- Hf4CdC2As in P-6m2: r²SCAN (remark: doubtful: two programs disagree under PBEsol) imaginary refractive index (589 nm) 2.353
- MnFe2CoNi in Fmm2, +1% uniaxial strain along [010]: GGA-PBEsol unit cell dimension a 2.804 angstrom, b 3.902 angstrom, c lattice constant 19.57 angstrom, volumetric mass density 8.818 g/cc, average nearest-neighbor distance ⟨d_NN⟩ 2.400 angstrom, distance from iron to the closest atom in its first coordination shell 2.396 angstrom
- Ge2Sn4Se5Te in P3m1: r²SCAN atomic volume 27.2 Å³ per atom
- Pd5Cu in Cmmm, +1.5% biaxial strain in the (001) plane: SCAN+rVV10 DOS near E_F (about ±0.2 eV) 1.240 states/eV per atom